Relaxed structures from a DFT study of In at the Σ9 (111)/(-1-15)[1-10] asymmetric tilt grain boundary in fcc Cu

They can include metastable forms and reference structures, such as a clean host or a free molecule. Learned potentials proposed many of the starting structures, and made any amorphous part.

A periodic cell (Cu215In), relaxed in r2SCAN with the first 36 atoms held:
216
Lattice="7.5851 0 0 0 13.1378 0 0 6.1468 25.0538" pbc="T T T"
Cu 1.896 10.55 0.314
Cu 4.425 10.55 0.314
Cu 6.953 10.55 0.314
Cu 0.632 3.901 0.611
Cu 3.16 3.901 0.611
Cu 5.689 3.901 0.611
Cu 0.632 8.397 0.719
Cu 3.16 8.397 0.719
Cu 5.689 8.397 0.719
Cu 0.632 12.744 0.746
Cu 3.16 12.744 0.746
Cu 5.689 12.744 0.746
Cu 1.896 1.789 0.836
Cu 4.425 1.789 0.836
Cu 6.953 1.789 0.836
Cu 1.896 6.117 0.781
Cu 4.425 6.117 0.781
Cu 6.953 6.117 0.781
Cu 0.632 15.671 23.063
Cu 3.16 15.671 23.063
Cu 5.689 15.671 23.063
Cu 1.896 9.427 23.231
Cu 4.425 9.427 23.231
Cu 6.953 9.427 23.231
Cu 0.632 18.055 23.549
Cu 3.16 18.055 23.549
Cu 5.689 18.055 23.549
Cu 0.632 11.553 23.761
Cu 3.16 11.553 23.761
Cu 5.689 11.553 23.761
Cu 0.632 7.413 23.896
Cu 3.16 7.413 23.896
Cu 5.689 7.413 23.896
Cu 1.896 13.727 23.872
Cu 4.425 13.727 23.872
Cu 6.953 13.727 23.872
Cu 0.636 9.913 2.617
Cu 3.164 9.913 2.618
Cu 5.693 9.914 2.618
Cu 1.899 12.042 2.748
Cu 4.428 12.043 2.749
Cu 6.956 12.042 2.748
Cu 0.636 1.089 2.835
Cu 3.164 1.09 2.837
Cu 5.692 1.09 2.837
Cu 1.902 3.302 2.783
Cu 4.43 3.302 2.783
Cu 6.959 3.302 2.783
Cu 0.636 5.454 2.797
Cu 3.165 5.455 2.797
Cu 5.693 5.455 2.797
Cu 1.9 7.681 2.754
Cu 4.429 7.681 2.754
Cu 6.957 7.681 2.754
Cu 1.906 9.174 4.741
Cu 4.434 9.175 4.742
Cu 6.963 9.174 4.741
Cu 0.642 6.964 4.799
Cu 3.17 6.965 4.797
Cu 5.699 6.965 4.798
Cu 0.64 11.334 4.788
Cu 3.169 11.336 4.792
Cu 5.697 11.336 4.792
Cu 6.962 13.52 4.85
Cu 0.643 2.577 4.857
Cu 3.172 2.578 4.861
Cu 5.699 2.579 4.861
Cu 1.907 4.759 4.859
Cu 4.434 4.761 4.859
Cu 6.962 4.759 4.859
Cu 1.906 13.52 4.85
Cu 4.434 13.522 4.854
Cu 0.644 8.444 6.825
Cu 3.171 8.448 6.823
Cu 5.701 8.448 6.823
Cu 1.91 1.858 6.924
Cu 4.438 1.861 6.934
Cu 6.966 1.857 6.924
Cu 0.644 4.034 6.924
Cu 3.178 4.036 6.93
Cu 5.696 4.036 6.931
Cu 1.909 6.254 6.855
Cu 4.436 6.26 6.851
Cu 6.963 6.254 6.856
Cu 1.907 10.615 6.855
Cu 4.436 10.619 6.858
Cu 6.964 10.615 6.855
Cu 0.645 12.807 6.87
Cu 3.173 12.813 6.876
Cu 5.702 12.813 6.876
Cu 0.647 5.546 8.883
Cu 3.189 5.548 8.884
Cu 5.69 5.548 8.885
Cu 1.914 7.744 8.899
Cu 6.967 7.744 8.899
Cu 4.441 7.752 8.895
Cu 0.648 9.879 8.94
Cu 3.176 9.884 8.94
Cu 5.705 9.884 8.94
Cu 1.916 12.095 8.885
Cu 4.443 12.104 8.889
Cu 6.97 12.094 8.885
Cu 1.93 3.311 9.013
Cu 6.955 3.311 9.013
Cu 0.651 14.275 8.97
Cu 3.179 14.294 8.988
Cu 5.708 14.293 8.988
Cu 4.442 3.292 9.065
Cu 4.441 4.82 10.924
Cu 1.948 4.892 10.884
Cu 6.933 4.892 10.885
Cu 0.65 7.086 10.927
Cu 3.187 7.081 10.928
Cu 5.7 7.082 10.928
Cu 0.654 11.38 10.883
Cu 3.187 11.376 10.884
Cu 5.704 11.376 10.884
Cu 1.947 13.52 10.997
Cu 6.943 13.52 10.997
Cu 4.445 13.564 10.995
Cu 1.92 9.279 11.152
Cu 4.447 9.275 11.15
Cu 6.975 9.279 11.152
In 0.65 15.831 11.479
Cu 3.24 15.793 11.451
Cu 5.645 15.793 11.453
Cu 0.643 5.499 12.858
Cu 3.172 5.507 12.868
Cu 5.698 5.507 12.868
Cu 1.915 11.832 12.894
Cu 4.442 11.849 12.889
Cu 6.97 11.832 12.894
Cu 1.907 7.693 13.012
Cu 4.435 7.698 13.017
Cu 6.963 7.693 13.013
Cu 1.954 14.324 13.301
Cu 4.447 14.349 13.265
Cu 6.938 14.323 13.302
Cu 0.648 9.818 13.573
Cu 3.179 9.825 13.575
Cu 5.703 9.825 13.575
Cu 4.436 3.595 13.789
Cu 1.926 3.615 13.873
Cu 6.948 3.614 13.871
Cu 0.65 12.707 14.757
Cu 3.183 12.705 14.762
Cu 5.701 12.705 14.762
Cu 1.902 6.06 14.859
Cu 4.432 6.059 14.859
Cu 6.963 6.06 14.859
Cu 1.915 8.461 15.326
Cu 4.443 8.46 15.329
Cu 6.971 8.461 15.326
Cu 0.648 15.101 15.328
Cu 3.186 15.103 15.334
Cu 5.695 15.103 15.333
Cu 4.437 10.849 15.777
Cu 1.909 10.851 15.772
Cu 6.966 10.851 15.772
Cu 0.639 4.317 16.015
Cu 3.173 4.315 16.008
Cu 5.691 4.315 16.007
Cu 0.643 6.845 16.83
Cu 3.171 6.843 16.828
Cu 5.7 6.843 16.828
Cu 1.91 13.403 16.75
Cu 4.438 13.402 16.757
Cu 6.966 13.403 16.75
Cu 0.644 9.244 17.358
Cu 3.171 9.242 17.359
Cu 5.701 9.242 17.359
Cu 1.906 15.805 17.404
Cu 4.434 15.806 17.41
Cu 6.961 15.806 17.404
Cu 0.64 11.619 17.905
Cu 3.167 11.618 17.906
Cu 5.697 11.618 17.906
Cu 1.903 5.101 18.05
Cu 6.958 5.101 18.049
Cu 4.431 5.101 18.05
Cu 0.641 14.137 18.791
Cu 3.169 14.138 18.794
Cu 5.699 14.138 18.794
Cu 1.906 7.595 18.88
Cu 4.434 7.595 18.878
Cu 6.962 7.595 18.879
Cu 1.901 9.967 19.426
Cu 4.429 9.967 19.425
Cu 6.958 9.967 19.425
Cu 0.638 16.568 19.437
Cu 3.166 16.569 19.44
Cu 5.695 16.569 19.44
Cu 1.9 12.364 19.947
Cu 4.429 12.364 19.946
Cu 6.957 12.365 19.947
Cu 0.635 5.831 20.077
Cu 3.164 5.832 20.077
Cu 5.692 5.832 20.078
Cu 1.903 14.936 20.85
Cu 6.96 14.936 20.85
Cu 4.431 14.937 20.85
Cu 0.637 8.367 21.018
Cu 3.166 8.367 21.018
Cu 5.694 8.367 21.018
Cu 0.63 10.753 21.457
Cu 3.158 10.753 21.457
Cu 5.686 10.753 21.456
Cu 1.897 17.272 21.515
Cu 4.426 17.273 21.516
Cu 6.954 17.272 21.515
Cu 0.637 13.152 21.898
Cu 3.166 13.152 21.898
Cu 5.694 13.152 21.898
Cu 1.897 6.526 22.055
Cu 4.425 6.526 22.056
Cu 6.954 6.526 22.055

A periodic cell (Cu215In), relaxed in r2SCAN with the first 36 atoms held:
216
Lattice="7.5851 0 0 0 13.1378 0 0 6.1468 25.0538" pbc="T T T"
Cu 1.896 10.55 0.314
Cu 4.425 10.55 0.314
Cu 6.953 10.55 0.314
Cu 0.632 3.901 0.611
Cu 3.16 3.901 0.611
Cu 5.689 3.901 0.611
Cu 0.632 8.397 0.719
Cu 3.16 8.397 0.719
Cu 5.689 8.397 0.719
Cu 0.632 12.744 0.746
Cu 3.16 12.744 0.746
Cu 5.689 12.744 0.746
Cu 1.896 1.789 0.836
Cu 4.425 1.789 0.836
Cu 6.953 1.789 0.836
Cu 1.896 6.117 0.781
Cu 4.425 6.117 0.781
Cu 6.953 6.117 0.781
Cu 0.632 15.671 23.063
Cu 3.16 15.671 23.063
Cu 5.689 15.671 23.063
Cu 1.896 9.427 23.231
Cu 4.425 9.427 23.231
Cu 6.953 9.427 23.231
Cu 0.632 18.055 23.549
Cu 3.16 18.055 23.549
Cu 5.689 18.055 23.549
Cu 0.632 11.553 23.761
Cu 3.16 11.553 23.761
Cu 5.689 11.553 23.761
Cu 0.632 7.413 23.896
Cu 3.16 7.413 23.896
Cu 5.689 7.413 23.896
Cu 1.896 13.727 23.872
Cu 4.425 13.727 23.872
Cu 6.953 13.727 23.872
Cu 0.635 9.899 2.618
Cu 3.164 9.899 2.617
Cu 5.692 9.899 2.618
Cu 1.899 12.029 2.736
Cu 4.428 12.029 2.736
Cu 6.956 12.029 2.736
Cu 0.636 1.081 2.83
Cu 3.164 1.081 2.83
Cu 5.692 1.081 2.83
Cu 1.902 3.294 2.785
Cu 4.43 3.295 2.784
Cu 6.959 3.294 2.784
Cu 0.636 5.442 2.803
Cu 3.164 5.442 2.804
Cu 5.693 5.442 2.804
Cu 1.9 7.665 2.757
Cu 4.428 7.665 2.757
Cu 6.957 7.665 2.757
Cu 4.434 9.15 4.736
Cu 1.905 9.15 4.737
Cu 6.962 9.15 4.737
Cu 0.641 6.937 4.81
Cu 3.169 6.937 4.811
Cu 5.698 6.937 4.81
Cu 0.64 11.316 4.773
Cu 3.169 11.317 4.772
Cu 5.697 11.317 4.772
Cu 1.904 13.503 4.835
Cu 4.433 13.503 4.835
Cu 6.962 13.504 4.835
Cu 0.642 2.563 4.857
Cu 3.17 2.563 4.856
Cu 5.699 2.563 4.856
Cu 1.905 4.737 4.877
Cu 4.433 4.738 4.877
Cu 6.962 4.737 4.877
Cu 0.642 8.414 6.818
Cu 3.171 8.415 6.818
Cu 5.698 8.414 6.818
Cu 1.906 10.592 6.829
Cu 4.434 10.592 6.827
Cu 6.962 10.592 6.83
Cu 0.643 12.785 6.849
Cu 3.171 12.786 6.848
Cu 5.701 12.787 6.848
Cu 1.909 1.838 6.909
Cu 4.436 1.837 6.908
Cu 6.963 1.837 6.909
Cu 1.905 6.214 6.883
Cu 4.434 6.216 6.883
Cu 6.962 6.214 6.882
Cu 0.642 3.999 6.961
Cu 3.17 4 6.96
Cu 5.699 4 6.959
Cu 0.646 5.485 8.934
Cu 3.175 5.486 8.933
Cu 5.702 5.486 8.932
Cu 1.911 7.707 8.892
Cu 4.439 7.712 8.896
Cu 6.968 7.706 8.891
Cu 0.647 9.867 8.897
Cu 3.179 9.864 8.897
Cu 5.698 9.863 8.898
Cu 1.913 12.079 8.861
Cu 4.442 12.079 8.853
Cu 6.97 12.08 8.861
Cu 0.649 14.263 8.931
Cu 3.181 14.262 8.94
Cu 5.701 14.262 8.94
Cu 1.913 3.247 9.09
Cu 4.44 3.249 9.083
Cu 6.967 3.247 9.09
Cu 3.184 11.366 10.843
Cu 5.707 11.366 10.843
Cu 0.651 7.027 10.926
Cu 3.188 7.022 10.921
Cu 5.698 7.021 10.92
Cu 0.653 11.377 10.858
Cu 1.913 13.607 10.932
Cu 6.974 13.608 10.932
Cu 1.913 4.77 10.972
Cu 4.44 4.762 10.967
Cu 6.967 4.77 10.972
Cu 1.935 9.22 11.028
Cu 6.959 9.218 11.027
Cu 4.444 13.571 10.952
Cu 4.447 9.249 11.104
Cu 0.648 15.785 11.431
Cu 3.18 15.771 11.43
Cu 5.701 15.771 11.431
Cu 4.442 11.909 12.836
Cu 1.968 12.028 12.799
Cu 6.917 12.03 12.799
Cu 0.642 5.548 12.885
Cu 3.178 5.534 12.886
Cu 5.691 5.534 12.885
Cu 1.953 7.697 12.994
Cu 4.437 7.733 13.012
Cu 6.921 7.697 12.994
Cu 1.917 14.422 13.228
Cu 4.445 14.37 13.227
Cu 6.974 14.423 13.228
In 0.647 9.937 13.506
Cu 3.231 9.901 13.577
Cu 5.649 9.898 13.573
Cu 4.435 3.607 13.749
Cu 1.905 3.636 13.771
Cu 6.965 3.637 13.771
Cu 0.65 12.74 14.717
Cu 3.183 12.735 14.735
Cu 5.701 12.735 14.735
Cu 1.904 6.094 14.871
Cu 4.432 6.102 14.87
Cu 6.959 6.094 14.872
Cu 4.442 8.499 15.337
Cu 0.649 15.128 15.29
Cu 3.178 15.124 15.288
Cu 5.704 15.125 15.288
Cu 1.947 8.485 15.36
Cu 6.936 8.484 15.36
Cu 4.439 10.891 15.802
Cu 1.926 10.913 15.861
Cu 6.952 10.912 15.86
Cu 0.639 4.327 15.975
Cu 3.17 4.325 15.968
Cu 5.693 4.325 15.968
Cu 1.909 13.42 16.729
Cu 4.439 13.42 16.733
Cu 6.97 13.419 16.729
Cu 0.643 6.867 16.838
Cu 3.174 6.864 16.845
Cu 5.695 6.864 16.845
Cu 0.644 9.266 17.376
Cu 3.179 9.267 17.386
Cu 5.694 9.267 17.385
Cu 1.907 15.818 17.376
Cu 4.435 15.817 17.377
Cu 6.962 15.818 17.376
Cu 0.641 11.652 17.939
Cu 3.175 11.651 17.936
Cu 5.692 11.65 17.935
Cu 1.903 5.106 18.029
Cu 4.43 5.103 18.03
Cu 6.959 5.106 18.029
Cu 0.642 14.153 18.777
Cu 3.17 14.152 18.777
Cu 5.7 14.151 18.777
Cu 1.905 7.609 18.89
Cu 4.434 7.609 18.895
Cu 6.963 7.61 18.891
Cu 1.902 9.983 19.441
Cu 4.43 9.984 19.445
Cu 6.958 9.984 19.44
Cu 0.639 16.575 19.422
Cu 3.166 16.574 19.423
Cu 5.695 16.574 19.423
Cu 1.902 12.388 19.961
Cu 4.43 12.389 19.962
Cu 6.958 12.388 19.961
Cu 0.636 5.834 20.066
Cu 3.163 5.833 20.066
Cu 5.692 5.833 20.066
Cu 1.903 14.944 20.84
Cu 4.432 14.943 20.84
Cu 6.96 14.944 20.84
Cu 0.637 8.376 21.028
Cu 3.165 8.376 21.03
Cu 5.694 8.376 21.03
Cu 0.63 10.765 21.462
Cu 3.158 10.766 21.464
Cu 5.688 10.766 21.463
Cu 1.897 17.275 21.509
Cu 4.425 17.274 21.509
Cu 6.954 17.275 21.509
Cu 0.637 13.166 21.905
Cu 3.166 13.167 21.906
Cu 5.694 13.167 21.905
Cu 1.897 6.525 22.051
Cu 4.425 6.525 22.051
Cu 6.954 6.525 22.051

A periodic cell (Cu215In), relaxed in r2SCAN with the first 36 atoms held:
216
Lattice="7.5851 0 0 0 13.1378 0 0 6.1468 25.0538" pbc="T T T"
Cu 1.896 10.55 0.314
Cu 4.425 10.55 0.314
Cu 6.953 10.55 0.314
Cu 0.632 3.901 0.611
Cu 3.16 3.901 0.611
Cu 5.689 3.901 0.611
Cu 0.632 8.397 0.719
Cu 3.16 8.397 0.719
Cu 5.689 8.397 0.719
Cu 0.632 12.744 0.746
Cu 3.16 12.744 0.746
Cu 5.689 12.744 0.746
Cu 1.896 1.789 0.836
Cu 4.425 1.789 0.836
Cu 6.953 1.789 0.836
Cu 1.896 6.117 0.781
Cu 4.425 6.117 0.781
Cu 6.953 6.117 0.781
Cu 0.632 15.671 23.063
Cu 3.16 15.671 23.063
Cu 5.689 15.671 23.063
Cu 1.896 9.427 23.231
Cu 4.425 9.427 23.231
Cu 6.953 9.427 23.231
Cu 0.632 18.055 23.549
Cu 3.16 18.055 23.549
Cu 5.689 18.055 23.549
Cu 0.632 11.553 23.761
Cu 3.16 11.553 23.761
Cu 5.689 11.553 23.761
Cu 0.632 7.413 23.896
Cu 3.16 7.413 23.896
Cu 5.689 7.413 23.896
Cu 1.896 13.727 23.872
Cu 4.425 13.727 23.872
Cu 6.953 13.727 23.872
Cu 0.636 9.905 2.616
Cu 3.164 9.905 2.616
Cu 5.693 9.906 2.616
Cu 1.899 12.036 2.738
Cu 4.428 12.036 2.738
Cu 6.956 12.036 2.738
Cu 0.636 1.089 2.83
Cu 3.164 1.089 2.829
Cu 5.692 1.089 2.83
Cu 1.901 3.3 2.784
Cu 4.43 3.301 2.784
Cu 6.958 3.301 2.784
Cu 0.636 5.449 2.804
Cu 3.165 5.449 2.804
Cu 5.693 5.449 2.804
Cu 1.9 7.67 2.757
Cu 4.429 7.67 2.758
Cu 6.957 7.67 2.758
Cu 1.906 9.159 4.735
Cu 4.434 9.161 4.736
Cu 6.963 9.161 4.736
Cu 0.642 6.947 4.813
Cu 3.17 6.947 4.813
Cu 5.699 6.948 4.813
Cu 0.641 11.327 4.773
Cu 3.169 11.326 4.774
Cu 5.698 11.327 4.775
Cu 1.906 13.516 4.832
Cu 4.434 13.517 4.833
Cu 6.962 13.517 4.833
Cu 0.642 2.575 4.857
Cu 3.171 2.575 4.857
Cu 5.699 2.576 4.857
Cu 1.905 4.749 4.875
Cu 4.434 4.75 4.876
Cu 6.962 4.75 4.876
Cu 0.642 8.426 6.819
Cu 3.173 8.426 6.819
Cu 5.7 8.429 6.819
Cu 1.907 10.599 6.827
Cu 4.436 10.603 6.832
Cu 6.964 10.603 6.832
Cu 0.644 12.804 6.842
Cu 3.173 12.804 6.843
Cu 5.701 12.806 6.845
Cu 1.908 1.852 6.91
Cu 4.438 1.854 6.913
Cu 6.964 1.854 6.913
Cu 1.906 6.228 6.888
Cu 4.435 6.23 6.888
Cu 6.963 6.231 6.889
Cu 0.642 4.022 6.954
Cu 3.172 4.022 6.953
Cu 5.699 4.023 6.957
Cu 1.914 12.082 8.833
Cu 4.444 12.093 8.843
Cu 6.969 12.093 8.843
Cu 0.643 5.514 8.947
Cu 3.179 5.514 8.947
Cu 1.913 7.727 8.892
Cu 4.445 7.728 8.897
Cu 6.966 7.728 8.897
Cu 0.648 9.867 8.908
Cu 3.178 9.867 8.908
Cu 5.705 9.873 8.911
Cu 0.647 14.279 8.947
Cu 3.179 14.28 8.947
Cu 5.704 5.512 8.95
Cu 5.706 14.283 8.957
Cu 1.912 3.284 9.053
Cu 4.444 3.281 9.065
Cu 6.965 3.28 9.064
Cu 0.644 11.384 10.823
Cu 3.19 11.384 10.823
Cu 5.709 11.387 10.835
Cu 0.652 7.097 10.921
Cu 3.179 7.096 10.921
Cu 5.708 7.073 10.937
Cu 1.915 13.518 10.919
Cu 1.912 4.791 10.973
Cu 4.44 4.764 10.989
Cu 6.968 4.764 10.989
Cu 6.965 13.549 10.951
Cu 4.45 13.55 10.952
Cu 1.92 9.301 11.117
Cu 4.451 9.289 11.114
Cu 6.973 9.289 11.115
Cu 0.64 15.695 11.255
Cu 3.188 15.696 11.259
Cu 5.706 15.746 11.389
Cu 1.914 11.795 12.819
Cu 4.44 11.876 12.825
Cu 6.973 11.875 12.825
Cu 5.698 5.624 12.882
Cu 0.607 5.685 12.867
Cu 3.205 5.684 12.867
Cu 1.906 7.814 13.027
Cu 4.444 7.81 13.033
Cu 6.952 7.81 13.033
Cu 1.92 14.201 13.192
Cu 4.448 14.388 13.213
Cu 6.978 14.387 13.212
In 1.903 3.565 13.566
Cu 4.495 3.66 13.746
Cu 6.898 3.658 13.743
Cu 0.638 9.903 13.672
Cu 3.187 9.904 13.672
Cu 5.705 9.922 13.654
Cu 0.646 12.679 14.711
Cu 3.181 12.679 14.711
Cu 5.707 12.72 14.702
Cu 1.904 6.127 14.881
Cu 4.437 6.112 14.885
Cu 6.955 6.111 14.884
Cu 0.627 15.077 15.298
Cu 3.196 15.079 15.296
Cu 5.705 15.119 15.279
Cu 1.915 8.499 15.366
Cu 4.447 8.498 15.367
Cu 6.968 8.498 15.367
Cu 1.909 10.881 15.83
Cu 4.444 10.889 15.825
Cu 6.959 10.889 15.826
Cu 0.626 4.325 15.991
Cu 3.18 4.326 15.992
Cu 5.696 4.325 15.98
Cu 1.91 13.395 16.713
Cu 4.442 13.399 16.716
Cu 6.963 13.399 16.717
Cu 0.642 6.862 16.856
Cu 3.172 6.863 16.856
Cu 5.7 6.864 16.86
Cu 0.644 9.261 17.394
Cu 3.174 9.261 17.393
Cu 5.701 9.261 17.395
Cu 1.906 15.803 17.369
Cu 4.436 15.805 17.375
Cu 6.959 15.805 17.375
Cu 0.639 11.642 17.932
Cu 3.169 11.641 17.932
Cu 5.696 11.641 17.936
Cu 1.903 5.097 18.032
Cu 4.433 5.099 18.039
Cu 6.957 5.099 18.039
Cu 0.641 14.14 18.765
Cu 3.169 14.14 18.765
Cu 5.698 14.14 18.769
Cu 1.906 7.606 18.904
Cu 4.434 7.606 18.906
Cu 6.964 7.605 18.906
Cu 1.902 9.982 19.447
Cu 4.43 9.981 19.448
Cu 6.959 9.981 19.448
Cu 0.638 16.565 19.42
Cu 3.166 16.565 19.42
Cu 5.694 16.565 19.422
Cu 1.901 12.386 19.96
Cu 4.429 12.386 19.961
Cu 6.958 12.386 19.96
Cu 0.636 5.824 20.069
Cu 3.163 5.824 20.07
Cu 5.692 5.825 20.072
Cu 1.903 14.936 20.832
Cu 4.431 14.937 20.834
Cu 6.96 14.937 20.833
Cu 0.638 8.376 21.039
Cu 3.166 8.375 21.039
Cu 5.694 8.375 21.038
Cu 0.631 10.766 21.464
Cu 3.159 10.766 21.464
Cu 5.688 10.766 21.465
Cu 1.897 17.267 21.509
Cu 4.425 17.268 21.51
Cu 6.954 17.268 21.51
Cu 0.637 13.166 21.906
Cu 3.165 13.165 21.906
Cu 5.694 13.166 21.905
Cu 1.897 6.521 22.051
Cu 4.425 6.521 22.052
Cu 6.954 6.521 22.052

A periodic cell (Cu215In), relaxed in r2SCAN with the first 36 atoms held:
216
Lattice="7.5851 0 0 0 13.1378 0 0 6.1468 25.0538" pbc="T T T"
Cu 1.896 10.55 0.314
Cu 4.425 10.55 0.314
Cu 6.953 10.55 0.314
Cu 0.632 3.901 0.611
Cu 3.16 3.901 0.611
Cu 5.689 3.901 0.611
Cu 0.632 8.397 0.719
Cu 3.16 8.397 0.719
Cu 5.689 8.397 0.719
Cu 0.632 12.744 0.746
Cu 3.16 12.744 0.746
Cu 5.689 12.744 0.746
Cu 1.896 1.789 0.836
Cu 4.425 1.789 0.836
Cu 6.953 1.789 0.836
Cu 1.896 6.117 0.781
Cu 4.425 6.117 0.781
Cu 6.953 6.117 0.781
Cu 0.632 15.671 23.063
Cu 3.16 15.671 23.063
Cu 5.689 15.671 23.063
Cu 1.896 9.427 23.231
Cu 4.425 9.427 23.231
Cu 6.953 9.427 23.231
Cu 0.632 18.055 23.549
Cu 3.16 18.055 23.549
Cu 5.689 18.055 23.549
Cu 0.632 11.553 23.761
Cu 3.16 11.553 23.761
Cu 5.689 11.553 23.761
Cu 0.632 7.413 23.896
Cu 3.16 7.413 23.896
Cu 5.689 7.413 23.896
Cu 1.896 13.727 23.872
Cu 4.425 13.727 23.872
Cu 6.953 13.727 23.872
Cu 0.636 9.906 2.614
Cu 3.165 9.906 2.614
Cu 5.693 9.906 2.615
Cu 1.899 12.04 2.73
Cu 4.428 12.04 2.729
Cu 6.956 12.04 2.729
Cu 0.636 1.098 2.822
Cu 3.163 1.098 2.822
Cu 5.692 1.098 2.822
Cu 1.901 3.309 2.784
Cu 4.43 3.309 2.786
Cu 6.958 3.309 2.786
Cu 0.635 5.455 2.812
Cu 3.164 5.454 2.812
Cu 5.693 5.455 2.814
Cu 1.9 7.671 2.761
Cu 4.429 7.672 2.762
Cu 6.957 7.672 2.762
Cu 1.906 9.163 4.737
Cu 4.434 9.163 4.739
Cu 6.962 9.163 4.74
Cu 0.641 6.953 4.823
Cu 3.17 6.953 4.823
Cu 5.698 6.955 4.827
Cu 0.641 11.333 4.758
Cu 3.169 11.333 4.758
Cu 5.697 11.334 4.756
Cu 1.905 13.53 4.813
Cu 4.432 13.531 4.811
Cu 6.963 13.531 4.811
Cu 0.643 2.587 4.858
Cu 3.17 2.588 4.858
Cu 5.699 2.588 4.86
Cu 1.905 4.755 4.889
Cu 4.433 4.758 4.894
Cu 6.961 4.758 4.894
Cu 0.642 8.435 6.831
Cu 3.172 8.436 6.831
Cu 5.7 8.438 6.838
Cu 1.907 10.614 6.812
Cu 4.439 10.618 6.809
Cu 6.96 10.619 6.809
Cu 0.644 12.822 6.805
Cu 3.172 12.822 6.805
Cu 5.701 12.828 6.798
Cu 1.908 1.867 6.909
Cu 4.435 1.87 6.908
Cu 6.966 1.87 6.907
Cu 1.906 6.235 6.899
Cu 4.435 6.243 6.909
Cu 6.963 6.243 6.909
Cu 0.643 4.027 6.981
Cu 3.17 4.027 6.981
Cu 5.699 4.03 6.986
Cu 1.913 12.134 8.79
Cu 4.453 12.141 8.784
Cu 6.959 12.14 8.785
Cu 1.911 7.727 8.908
Cu 4.439 7.749 8.931
Cu 6.968 7.748 8.931
Cu 0.631 9.913 8.879
Cu 3.194 9.913 8.878
Cu 5.705 9.907 8.9
Cu 0.646 14.294 8.933
Cu 3.178 14.294 8.933
Cu 5.705 14.305 8.928
Cu 0.645 5.516 8.962
Cu 3.174 5.515 8.961
Cu 5.702 5.526 8.969
Cu 1.911 3.272 9.115
Cu 4.438 3.278 9.116
Cu 6.969 3.278 9.116
Cu 0.616 11.544 10.757
Cu 3.217 11.545 10.756
Cu 5.71 11.488 10.777
Cu 1.914 13.665 10.944
Cu 4.453 13.663 10.945
Cu 6.962 13.663 10.945
Cu 1.911 4.795 10.999
Cu 4.444 4.795 11.002
Cu 6.963 4.796 11.002
Cu 0.629 7.029 10.974
Cu 3.198 7.027 10.973
Cu 5.705 7.081 10.969
Cu 4.511 9.346 11.133
Cu 6.912 9.345 11.132
In 1.921 9.368 11.284
Cu 0.647 15.812 11.496
Cu 3.177 15.811 11.497
Cu 5.704 15.81 11.494
Cu 4.444 11.838 12.796
Cu 6.968 11.838 12.797
Cu 1.914 11.863 12.786
Cu 0.639 5.536 12.932
Cu 3.171 5.537 12.931
Cu 5.697 5.573 12.919
Cu 4.428 7.784 13.048
Cu 6.96 7.783 13.048
Cu 1.9 7.68 13.164
Cu 1.918 14.333 13.241
Cu 4.445 14.33 13.24
Cu 6.975 14.33 13.24
Cu 4.439 3.591 13.744
Cu 6.955 3.591 13.745
Cu 5.706 9.903 13.694
Cu 1.905 3.584 13.757
Cu 0.645 9.927 13.787
Cu 3.183 9.931 13.791
Cu 0.65 12.657 14.697
Cu 3.177 12.658 14.697
Cu 5.706 12.665 14.697
Cu 1.904 6.055 14.94
Cu 4.429 6.099 14.9
Cu 6.963 6.099 14.901
Cu 0.645 15.075 15.278
Cu 3.177 15.075 15.278
Cu 5.704 15.082 15.278
Cu 1.917 8.471 15.433
Cu 4.451 8.478 15.394
Cu 6.968 8.478 15.394
Cu 5.694 4.297 15.949
Cu 1.909 10.88 15.878
Cu 4.443 10.877 15.862
Cu 6.961 10.877 15.861
Cu 0.628 4.279 15.958
Cu 3.178 4.279 15.958
Cu 1.909 13.383 16.706
Cu 4.438 13.383 16.705
Cu 6.965 13.382 16.705
Cu 0.637 6.849 16.884
Cu 3.178 6.848 16.884
Cu 5.7 6.849 16.875
Cu 5.702 9.25 17.418
Cu 0.639 9.253 17.423
Cu 3.179 9.253 17.424
Cu 1.905 15.786 17.362
Cu 4.436 15.786 17.363
Cu 6.958 15.786 17.363
Cu 1.902 5.072 18.016
Cu 4.433 5.072 18.023
Cu 6.957 5.072 18.023
Cu 0.638 11.64 17.952
Cu 3.169 11.641 17.953
Cu 5.696 11.637 17.95
Cu 0.64 14.13 18.759
Cu 3.17 14.13 18.76
Cu 5.697 14.127 18.761
Cu 1.906 7.598 18.92
Cu 4.436 7.596 18.924
Cu 6.961 7.596 18.924
Cu 0.638 16.551 19.412
Cu 3.166 16.551 19.412
Cu 5.694 16.55 19.414
Cu 1.902 9.978 19.462
Cu 4.432 9.977 19.464
Cu 6.957 9.977 19.464
Cu 1.9 12.385 19.97
Cu 4.429 12.384 19.971
Cu 6.957 12.384 19.971
Cu 0.636 5.807 20.061
Cu 3.163 5.807 20.061
Cu 5.692 5.807 20.064
Cu 1.902 14.931 20.829
Cu 4.431 14.931 20.83
Cu 6.959 14.931 20.83
Cu 0.638 8.372 21.049
Cu 3.166 8.372 21.049
Cu 5.694 8.373 21.052
Cu 0.631 10.766 21.47
Cu 3.159 10.766 21.47
Cu 5.688 10.767 21.471
Cu 1.897 17.26 21.506
Cu 4.425 17.26 21.507
Cu 6.954 17.26 21.506
Cu 0.636 13.166 21.91
Cu 3.165 13.166 21.91
Cu 5.694 13.167 21.91
Cu 1.897 6.513 22.047
Cu 4.425 6.513 22.048
Cu 6.954 6.513 22.047
